r²SCAN+rVV10 with HSE06 band edges predicts that a tetragonal CuGaSe2(110)/cubic SiC2N4(100) junction, coincidence cell 2 has a valence offset (film less substrate) of 1.59 eV and a conduction offset (film less substrate) of -2.61 eV.
r²SCAN+rVV10 predicts that P6/mmm SrPd5(10-10) on R-3m KHoS2(10-14) (remark: this method failed a lab check: work of separation) has a work of separation of 1.27 J/m².
r²SCAN+rVV10 gives HfO2(010) [Pbca] on a rhombohedral Bi2Te2Se(0001) substrate a work of separation of 0.368 J/m², a shortest distance across of 2.91 Å and an interface dipole of 0.620 eV.
r²SCAN+rVV10 with HSE06 band edges gives a cubic MgTe2(100)/tetragonal BaS3(100) junction, coincidence cell 2 a valence offset (film less substrate) of 0.878 eV and a conduction offset (film less substrate) of 0.168 eV.
r²SCAN gives Nb5Sn in C2/m a density of 8.70 g/cm³, an energy above competing phases of 68 meV/atom, a cohesive energy of 5.99 eV/atom and a states at Fermi level of 0.92 per eV per atom.
HSE06 + SOC predicts that In0.25Ga0.75As0.125P0.875/Al0.3125Ga0.6875P, coherently strained to (001)-oriented GaAs0.25P0.75 has an electron barrier from the first layer into the second of -0.208 eV, a hole barrier from the first layer into the second of 0.334 eV, a computed first layer's gap of 2.01 eV and a computed second layer's gap of 2.14 eV.
r²SCAN+rVV10 gives cubic Ar(100) on a ferroelectric orthorhombic ZrO2(100) substrate a work of separation of 0.175 J/m², a shortest distance across of 3.42 Å and an interface dipole of -0.482 eV.
r²SCAN+rVV10 gives monoclinic HgCdO2(11-1) on a monoclinic SrNb2O6(011) substrate a work of separation of 0.757 J/m², a shortest distance across of 2.12 Å and an interface dipole of 0.307 eV.
r²SCAN+rVV10 gives tetragonal CoPt(001) on a spinel ZnRh2O4(100) substrate (remark: this method failed a lab check: work of separation) a work of separation of 3.75 J/m².
r²SCAN+rVV10 gives bcc Li(111) on a NaCl-type ThGe(100) substrate, coincidence cell 2 a work of separation of 1.43 J/m², a shortest distance across of 2.68 Å and a contact potential of -0.967 eV.
r²SCAN+rVV10 predicts that Fm-3m PbS(111) on P-3m1 BaMg2Sb2(0001) has a work of separation of 0.506 J/m², a shortest distance across of 2.54 Å and an interface dipole of -0.249 eV.
r²SCAN+rVV10 gives tetragonal Ga2AsP(100) [zincblende (110)] on a tetragonal AlInP2(100) [zincblende (110)] substrate a work of separation of 2.10 J/m², a shortest distance across of 2.36 Å and an interface dipole of -0.000491 eV.
r²SCAN+rVV10 gives tetragonal Ga2AsP(112) [zincblende (110)] on a zircon-type HfSiO4(101) substrate a work of separation of 0.593 J/m², a shortest distance across of 1.97 Å and an interface dipole of 0.470 eV.
r²SCAN+rVV10 gives tetragonal InBi(001) on a tetragonal Sr2Nb5O9(001) substrate a work of separation of 0.744 J/m², a shortest distance across of 3.13 Å and a contact potential of 2.44 eV.
r²SCAN+rVV10 with HSE06 band edges gives an orthorhombic Ag2O3(010)/hexagonal MoSe2(0001) junction a valence offset (film less substrate) of -0.750 eV and a conduction offset (film less substrate) of -0.451 eV.
r²SCAN+rVV10 gives tetragonal CoSn2(101) on a monoclinic CuAl(11-2) substrate a work of separation of 2.05 J/m², a shortest distance across of 2.51 Å and a contact potential of 0.0720 eV.
r²SCAN+rVV10 predicts that P-62m NaO(10-10) on Pnma GeSe(001) has a work of separation of 0.631 J/m², a shortest distance across of 1.96 Å and an interface dipole of -1.64 eV.
r²SCAN+rVV10 gives tetragonal XeF2(101) on a rhombohedral Ba3Nb2O8(01-12) substrate a work of separation of 0.321 J/m², a shortest distance across of 2.75 Å and an interface dipole of 0.193 eV.
r²SCAN+rVV10 with HSE06 band edges predicts that a tetragonal AlInP2(001) [zincblende (100)]/orthorhombic FeP2(101) junction has a valence offset (film less substrate) of -0.519 eV and a conduction offset (film less substrate) of 0.0536 eV.
r²SCAN+rVV10 with HSE06 band edges gives Fm-3m NaH(100) on C2/c BiVO4(010) a valence offset (film less substrate) of 1.51 eV and a conduction offset (film less substrate) of 3.27 eV.
r²SCAN+rVV10 predicts that Fm-3m ZrO2(111) on R3m MoS2(0001) has a work of separation of 0.367 J/m², a shortest distance across of 3.05 Å and an interface dipole of 0.00491 eV.
r²SCAN+rVV10 with HSE06 band edges gives a tetragonal SnO(001)/cubic AlP(100) junction a valence offset (film less substrate) of 0.583 eV and a conduction offset (film less substrate) of -1.44 eV.
HSE06 with r²SCAN's spin-orbit shift predicts that a vertical MoS2/SiH heterostructure of monolayers has a computed lower sheet's gap of 2.91 eV and a computed upper sheet's gap of 2.07 eV.
r²SCAN+rVV10 with HSE06 band edges predicts that a cubic C(100)/cubic Lu2Ti2O7(100) junction has a valence offset (film less substrate) of 0.815 eV and a conduction offset (film less substrate) of 1.85 eV.
r²SCAN+rVV10 with HSE06 band edges gives CaFI on MoTe2 (remark: this method failed a lab check: barrier for holes) a hole barrier from the lower sheet into the upper of 2.02 eV.
r²SCAN+rVV10 with HSE06 band edges gives single-layer HfS2 contacted by Ga(010) (remark: this method failed a lab check: a barrier's change between two contacts, against spectra) an electron barrier of 0.320 eV and a hole barrier of 1.73 eV.
HSE06 + SOC gives InP/Al0.625Ga0.375As0.8125Sb0.1875, coherently strained to (001)-oriented InP a hole barrier from the first layer into the second of -0.420 eV and a computed first layer's gap of 1.38 eV.
r²SCAN+rVV10 predicts that hexagonal WC(10-10) on a cubic antiperovskite Ca3PN(110) substrate has a shortest distance across of 2.60 Å and an interface dipole of 3.32 eV.
a dielectric-dependent hybrid + SOC gives YSc0.25In0.75O3/Na0.5Ag0.5TaO3, coherently strained to (001)-oriented Sr0.5Pb0.5TiO3 a hole barrier from the first layer into the second of -0.230 eV, a computed first layer's gap of 5.51 eV and a computed second layer's gap of 3.52 eV.
r²SCAN+rVV10 predicts that a vertical WSSe/MoSSe heterostructure of monolayers has a binding energy of 17.8 meV/Å², a spacing of 3.58 Å and an interface dipole of -0.0220 eV.
r²SCAN+rVV10 with HSE06 band edges gives Sn(100) on HfO2(110) (polar orthorhombic hafnia structure) an electron barrier of 2.39 eV.
HSE06 + SOC gives Si0.6875Ge0.3125/Si0.5Ge0.5, coherently strained to (110)-oriented Si an electron barrier from the first layer into the second of 0.0441 eV, a hole barrier from the first layer into the second of -0.198 eV, a computed first layer's gap of 0.848 eV and a computed second layer's gap of 0.693 eV.